Simulation summary

With r2SCAN+rVV10, we obtain for the etch step (*O)2Si(OH)2 + HF(g) + HF(g) → (*O)2SiF(OH) + HF(g) + H2O(g) (HF replacing OH, with a second HF as the proton's relay) on hydroxylated low-quartz SiO2(0001) with 9.7 geminal Si-OH per nm² (1.44 nm² supercell) (remark: this method missed its lab check on barriers) an activation energy from the adsorbed state of 0.79 eV.